Simulation summary

Crystal  Space group  System  Functional  Result
HgCd2ZnSe4  Pmn2_1  -  r2SCAN+rVV10  shear modulus μ 16 GPa; modulus of elasticity 45 GPa
Na3Se4  C2  -  r2SCAN+rVV10  bulk modulus B0 26 GPa
Li2BaGaAlO2N2  P2/m  -  LDA  net magnetization 0.00 μB per atom
TaPdPt2  P2_1/m  -  r2SCAN  density ρ 18.23 g/cm³; signed distance to the hull of all other phases (positive above) -39 meV per atom; atomisation energy per atom 6.58 eV atom⁻¹; DOS(EF) 0.30 per eV per atom
Si2CS2  I-4m2  -  rev-vdW-DF2  density ρ 2.68 g/cm³; signed distance to the hull of all other phases (positive above) 93 meV per atom
ordered Cd0.5Zn0.5S  P-4m2  -  r2SCAN  bulk modulus B0 69 GPa
RuIr3BeSi2  Pnma  -  r2SCAN  increase in Raman shift of the highest-energy Raman-allowed mode under a linear compression of 1% 24.9 cm^-1
YTaB4  Pbam  -  r2SCAN  shear modulus μ 188 GPa; modulus of elasticity 438 GPa
beta-CrPO4(111)  -  -  r2SCAN+U  surface energy 1.22 J m-2
WIr2B6  Cmcm  -  r2SCAN  TDDFT reflectance at 58.4 nm 43.8 %; TDDFT reflectance at 30.4 nm 1.18 %; TDDFT absorption depth at 58.4 nm 5.6 nm; TDDFT absorption depth at 30.4 nm 19.7 nm
Cu(BF4)F  P-1  -  HSE06, on the structure from r2SCAN+U+rVV10, of the electrons alone, at long wavelengths  optical anisotropy Δn 0.066; real part of the refractive index 1.419
ZnPtO2  C2/m  -  HSE06  volume per atom 11.3 Å³/atom
Zn10Ni3O16  C2/m  -  r2SCAN  density ρ 6.17 g/cm³; signed distance to the hull of all other phases (positive above) 65 meV per atom; atomisation energy per atom 3.91 eV atom⁻¹
Ca7(CN2)3F8  P2_1/m  -  r2SCANh  heat of formation -2.63 eV atom⁻¹
ordered ZnGa0.25Al1.75  P3m1  -  linear response in r2SCAN  electron-phonon coupling constant 0.53
NdDyBiO4Br  P4mm  carriers: electrons, per-atom: 0.05  r2SCAN  Tc at 0.05 e/atom electron doping (r2SCAN) 4.0 K; superconducting Tc from an anisotropic r2SCAN calculation with 0.05 extra electrons/atom 4.0 K; electron-phonon coupling strength calculated with r2SCAN for 0.05 added electrons per atom 0.71; logarithmic moment ω_log of the r2SCAN Eliashberg spectral function at a doping level of 0.05 e⁻/atom 11.6 meV
ScTe  P-6m2  -  r2SCAN+rVV10  maximum magnetic moment on an individual atom 0.46 μB; net magnetization 0.20 T; spin polarization ratio at the Fermi energy (absolute value) 14 %; energetic preference for ferromagnetism over the lowest-lying alternative ordering 35 meV per magnetic atom
SrMn(CO3)2  P-31c  -  HSE06, on the structure from r2SCAN+U, of the electrons alone, at long wavelengths  real part of the refractive index 1.648; optical anisotropy Δn 0.171
Be2(NH3)B4N4F4  P3  -  TASK  theoretical Eg,dir^TASK − Eg,fund^TASK 0.00 eV
CuAu-ordered Ga0.5Al0.5N  -  temperature: 300, grain: 20, mass of: Al, mass: 69.7  Boltzmann equation in r2SCAN, with Al's mass set to 69.7  orientation-averaged phonon thermal conductivity at 300 K from the Boltzmann transport equation using r²SCAN and a modified mass for one element 225.97 W/(m K); lattice thermal conductivity along the most conductive direction at 300 K (BTE, r2SCAN, atomic mass of one element changed) 231.08 W/(m K); minimum over directions of the lattice thermal conductivity κl at 300 K from r2SCAN Boltzmann transport with mass substitution on one element 215.75 W/(m K); κ_lat anisotropy ratio (max/min) at 300 K from the r2SCAN phonon BTE with mass substitution on a single element 1.07; isotopically pure average lattice thermal conductivity at 300 K (r2SCAN, BTE, one element's mass changed) 284.84 W/(m K); mean fractional linewidth ⟨Γ/ω⟩ at T = 300 K from the phonon BTE (r2SCAN, one element assigned a different mass) 0.18 %
Pd3B  Pnma  -  r2SCAN  bulk modulus B0 192 GPa
Y5Th3B20  P1  -  r2SCAN  density ρ 6.27 g/cm³; signed distance to the hull of all other phases (positive above) 4 meV per atom; atomisation energy per atom 6.43 eV atom⁻¹; DOS(EF) 0.25 per eV per atom
TiNiZn2  F-43m  -  r2SCAN  theoretical Eg 0.00 eV
Ag4CdSn  Amm2  -  r2SCAN  volume per atom 18.9 Å³/atom